Computed values

Calculations on a Ga atom (bonded to 4 O; 2.63 Å from the defect) at interstitial H (charge -1; as a hydroxyl; nearest metals Zn at 2.3 Å, Zn at 2.4 Å, Ga at 2.6 Å, Zn at 2.9 Å and Ga at 2.9 Å) in amorphous Ga-Zn mixed oxide with a molar Ga-to-Zn ratio of 1:1 with DFT-r2SCAN (remark: such values missed their lab check; a learned potential made the glass; metals trap two of the electrons; includes a lasting rearrangement of the glass; the sign means little, as η is near 1) yield a quadrupole coupling C_Q of ⁷¹Ga of -12.1 MHz and a field-gradient asymmetry η of 0.93.
With DFT-r2SCAN, we obtain for a Ga atom (bonded to 5 O; 3.78 Å from the defect) at an O vacancy holding one H (charge +1; as H on metal; the missing O was bonded to 1 In and 2 Ga; nearest metals Ga at 1.7 Å, In at 2.1 Å, Ga at 2.3 Å, Ga at 3.2 Å and Ga at 3.4 Å) in amorphous In-Ga mixed oxide with a molar In-to-Ga ratio of 1:5 (remark: such values missed their lab check; a learned potential made the glass) a quadrupole coupling C_Q of ⁷¹Ga of 14.5 MHz and a field-gradient asymmetry η of 0.25.
With DFT-r2SCAN, we obtain for a Ga atom (neighbours O at 1.78, 1.90 and 1.97 Å; H at 1.54 Å; nearest metal Ga at 2.94 Å; 1.54 Å from the defect) at an O vacancy with one H 4.3 Å away (charge +1; as H on metal; the missing O was bonded to 1 In and 2 Ga; the metals nearest to the vacant site are Ga at 1.9 Å, In at 2.0 Å, Ga at 2.3 Å, In at 2.9 Å and Ga at 3.5 Å) in amorphous In-Ga oxide (In:Ga = 1:2) (remark: such values missed their lab check; a learned potential made the glass) a quadrupole coupling C_Q of ⁷¹Ga of -31.1 MHz and a field-gradient asymmetry η of 0.76.
Calculations on a Ga atom (bonded to 5 O; 3.84 Å from the defect) at an O vacancy holding one H (charge +1; as H on metal; the missing O was bonded to 2 Ga and 1 Zn; nearest metals Ga at 1.6 Å, Zn at 2.3 Å, Ga at 2.8 Å, Ga at 2.8 Å and Ga at 3.2 Å) in amorphous Ga-Zn oxide (Ga:Zn = 5:1) with DFT-r2SCAN (remark: such values missed their lab check; a learned potential made the glass) yield a quadrupole coupling C_Q of ⁷¹Ga of -11.1 MHz and a field-gradient asymmetry η of 0.33.
With DFT-r2SCAN, we obtain for a Ga atom (bonded to 4 O; 3.45 Å from the defect) at an O vacancy holding two H (charge +2; as one H on metal and a hydroxyl; the missing O was bonded to 3 Ga; nearest metals Ga at 1.7 Å, Ga at 2.1 Å, Ga at 2.9 Å, Ga at 3.3 Å and Ga at 3.4 Å) in amorphous Ga2O3 (remark: such values missed their lab check; a learned potential made the glass; the sign means little, as η is near 1) a quadrupole coupling C_Q of ⁷¹Ga of -19.5 MHz and a field-gradient asymmetry η of 0.94.
With LAK on r²SCAN geometries, we obtain for a Ga atom (bonded to 4 O; 3.13 Å from the defect) at interstitial H (charge +1; as a hydroxyl; nearest metals Ga at 2.4 Å, Ga at 2.4 Å, Ga at 2.7 Å, In at 3.1 Å and Ga at 3.1 Å) in amorphous phase of In-Ga-Zn-O with 1:4:1 cation stoichiometry (remark: such values missed their lab check; a learned potential made the glass; the sign means little, as η is near 1) a quadrupole coupling C_Q of ⁷¹Ga of -12.2 MHz.
Calculations on a Ga atom (bonded to 4 O; 3.64 Å from the defect) at interstitial H (charge -1; as H on metal; nearest metals In at 1.7 Å, Ga at 2.4 Å, Ga at 2.9 Å, In at 2.9 Å and In at 3.2 Å) in amorphous In-Ga-Zn oxide (In:Ga:Zn = 3:1:1) with DFT-r2SCAN (remark: such values missed their lab check; a learned potential made the glass; usually not the lowest form at this charge) yield a quadrupole coupling C_Q of ⁷¹Ga of -23.5 MHz and a field-gradient asymmetry η of 0.43.
Calculations on a Ga atom (bonded to 4 O; 3.30 Å from the defect) at interstitial H (charge -1; as a hydroxyl; nearest metals Zn at 2.4 Å, Zn at 2.5 Å, Zn at 2.5 Å, Zn at 2.8 Å and Zn at 3.1 Å) in amorphous Ga-Zn oxide (Ga:Zn = 1:5) with LAK on r²SCAN geometries (remark: such values missed their lab check; a learned potential made the glass; it may ionize in a larger cell; metals trap two of the electrons, and in HSE06 such forms are almost never as stable as charge +1) yield a quadrupole coupling C_Q of ⁷¹Ga of -13.0 MHz.
With LAK on r²SCAN geometries, we obtain for a Ga atom (bonded to 4 O; 3.52 Å from the defect) at an O vacancy with one H 4.0 Å away (charge -1; as H on metal; the missing O was bonded to 1 Ga and 2 Zn; the metals nearest to the vacant site are Zn at 1.4 Å, Zn at 1.7 Å, Ga at 2.1 Å, Ga at 3.1 Å and Zn at 3.2 Å) in amorphous Ga-Zn oxide (Ga:Zn = 1:2) (remark: such values missed their lab check; a learned potential made the glass; metals trap two of the electrons, and in HSE06 such forms are almost never as stable as charge +1) a quadrupole coupling C_Q of ⁷¹Ga of 14.6 MHz.
Calculations on a Ga atom (bonded to 5 O; 3.73 Å from the defect) at interstitial H (charge +1; as a hydroxyl; nearest metals In at 2.6 Å, In at 2.6 Å, In at 2.6 Å, Zn at 2.7 Å and Zn at 3.0 Å) in melt-quenched amorphous InGaZnO4 (quench rate 3 K/ps) with LAK on r²SCAN geometries (remark: such values missed their lab check; a learned potential made the glass) yield a quadrupole coupling C_Q of ⁷¹Ga of -6.3 MHz.
With DFT-r2SCAN, we obtain for a Ga atom (bonded to 4 O; 3.85 Å from the defect) at an O vacancy with one H 4.3 Å away (charge -1; as H on metal; the missing O was bonded to 2 In and 2 Zn; the metals nearest to the vacant site are In at 1.7 Å, Zn at 1.9 Å, Zn at 2.0 Å, Zn at 2.6 Å and Zn at 3.3 Å) in amorphous phase of In-Ga-Zn-O with 1:1:2 cation stoichiometry (remark: such values missed their lab check; a learned potential made the glass; it may ionize in a larger cell; metals trap two of the electrons, and in HSE06 such forms are almost never as stable as charge +1; includes a lasting rearrangement of the glass) a quadrupole coupling C_Q of ⁷¹Ga of 21.8 MHz and a field-gradient asymmetry η of 0.51.
Calculations on a Ga atom (bonded to 4 O; 3.23 Å from the defect) at an O vacancy with one H 3.6 Å away (charge -1; as H on metal; the missing O was bonded to 2 Ga and 1 Zn; the metals nearest to the vacant site are Ga at 1.5 Å, Ga at 1.6 Å, Zn at 2.1 Å, Ga at 3.2 Å and Ga at 3.2 Å) in amorphous Ga-Zn mixed oxide with a molar Ga-to-Zn ratio of 2:1 with DFT-r2SCAN (remark: such values missed their lab check; a learned potential made the glass; metals trap two of the electrons; includes a lasting rearrangement of the glass) yield a quadrupole coupling C_Q of ⁷¹Ga of 16.8 MHz and a field-gradient asymmetry η of 0.39.
With DFT-r2SCAN, we obtain for a Ga atom (bonded to 4 O; 3.58 Å from the defect) at interstitial H (charge -1; as a hydroxyl; nearest metals Zn at 2.7 Å, Ga at 2.7 Å, Ga at 2.9 Å, In at 2.9 Å and Ga at 3.2 Å) in amorphous phase of In-Ga-Zn-O with 1:3:2 cation stoichiometry (remark: such values missed their lab check; a learned potential made the glass; metals trap two of the electrons, and in HSE06 such forms are almost never as stable as charge +1) a quadrupole coupling C_Q of ⁷¹Ga of 23.3 MHz and a field-gradient asymmetry η of 0.23.
Calculations on a Ga atom (bonded to 5 O; 2.29 Å from the defect) at interstitial H (charge -1; as a hydroxyl; nearest metals Ga at 2.3 Å, Ga at 2.4 Å, In at 2.8 Å, In at 3.0 Å and In at 3.1 Å) in amorphous In-Ga mixed oxide with a molar In-to-Ga ratio of 3:1 with LAK on r²SCAN geometries (remark: such values missed their lab check; a learned potential made the glass; it may ionize in a larger cell; metals trap two of the electrons, and in HSE06 such forms are almost never as stable as charge +1) yield a quadrupole coupling C_Q of ⁷¹Ga of -15.2 MHz.
With HSE06 on r²SCAN geometries, we obtain for a Ga atom (neighbours O at 1.79, 1.83, 1.89 and 1.93 Å; nearest metal Zn at 3.16 Å; 2.5 Å from the defect) at interstitial H (charge +1; as a hydroxyl; nearest metals Ga at 2.5 Å, Zn at 2.6 Å, In at 3.0 Å, Zn at 3.0 Å and Zn at 3.1 Å) in amorphous phase of In-Ga-Zn-O with 1:3:6 cation stoichiometry (remark: such values missed their lab check; a learned potential made the glass) a quadrupole coupling C_Q of ⁷¹Ga of 17.5 MHz and a field-gradient asymmetry η of 0.61.
With LAK on r²SCAN geometries, we obtain for a Ga atom (bonded to 4 O; 2.35 Å from the defect) at interstitial H (charge -1; as a hydroxyl; nearest metals Ga at 2.3 Å, Zn at 2.6 Å, In at 2.7 Å, Ga at 2.7 Å and Ga at 3.0 Å) in amorphous phase of In-Ga-Zn-O with 3:2:1 cation stoichiometry (remark: such values missed their lab check; a learned potential made the glass; it may ionize in a larger cell; metals trap two of the electrons, and in HSE06 such forms are almost never as stable as charge +1) a quadrupole coupling C_Q of ⁷¹Ga of -16.3 MHz.
With LAK on r²SCAN geometries, we obtain for a Ga atom (bonded to 4 O; 3.49 Å from the defect) at an O vacancy (charge 0; the missing O was bonded to 4 In; nearest metals In at 1.8 Å, In at 1.9 Å, In at 2.4 Å, In at 2.5 Å and Ga at 3.5 Å) in amorphous In-Ga mixed oxide with a molar In-to-Ga ratio of 2:1 (remark: such values missed their lab check; a learned potential made the glass) a quadrupole coupling C_Q of ⁷¹Ga of 23.5 MHz.
With HSE06 on r²SCAN geometries, we obtain for a Ga atom (with a share of the trapped electrons; neighbours O at 1.94, 1.95, 1.97 and 2.19 Å; nearest metal In at 2.81 Å; 1.69 Å from the defect) at an O vacancy with one H 2.6 Å away (charge -1; as H on metal; the missing O was bonded to 3 In and 1 Zn; the metals nearest to the vacant site are Ga at 1.7 Å, In at 1.7 Å, In at 2.5 Å, In at 2.9 Å and Zn at 3.2 Å) in amorphous phase of In-Ga-Zn-O with 4:1:1 cation stoichiometry (remark: such values missed their lab check; a learned potential made the glass; metals trap two of the electrons, and in HSE06 such forms are almost never as stable as charge +1; the sign means little, as η is near 1) a quadrupole coupling C_Q of ⁷¹Ga of 9.0 MHz and a field-gradient asymmetry η of 0.83.
With LAK on r²SCAN geometries, we obtain for a Ga atom (bonded to 4 O at 1.83 to 1.92 Å) in amorphous phase of In-Ga-Zn-O with 2:1:1 cation stoichiometry (melt-quench model no. 8, without defects) (remark: such values missed their lab check; a learned potential made the glass) a quadrupole coupling C_Q of ⁷¹Ga of 16.4 MHz.
With DFT-r2SCAN, we obtain for a Ga atom (bonded to 4 O; to 5 O without the defect; 2.18 Å from the defect) at an O vacancy (charge +2; the missing O was bonded to 3 Ga; nearest metals Ga at 2.2 Å, Ga at 2.2 Å, Ga at 2.8 Å, Ga at 2.9 Å and Ga at 3.5 Å) in amorphous In-Ga mixed oxide with a molar In-to-Ga ratio of 1:1 (remark: such values missed their lab check; a learned potential made the glass) a quadrupole coupling C_Q of ⁷¹Ga of 16.9 MHz and a field-gradient asymmetry η of 0.73.
With r²SCAN with semicore states, we obtain for a Ga atom (bonded to 5 O at 1.85 to 2.05 Å) in amorphous In-Ga-Zn oxide (In:Ga:Zn = 1:2:1) (defect-free, quenched sample 5) (remark: such values missed their lab check; a learned potential made the glass) a quadrupole coupling C_Q of ⁷¹Ga of -23.3 MHz.
With LAK on r²SCAN geometries, we obtain for a Ga atom (bonded to 5 O; 3.69 Å from the defect) at interstitial H (charge -1; as H on metal; nearest metals Ga at 1.6 Å, In at 2.1 Å, In at 2.9 Å, Zn at 3.4 Å and Ga at 3.7 Å) in amorphous phase of In-Ga-Zn-O with 2:1:3 cation stoichiometry (remark: such values missed their lab check; a learned potential made the glass; usually not the lowest form at this charge; includes a lasting rearrangement of the glass) a quadrupole coupling C_Q of ⁷¹Ga of 12.8 MHz.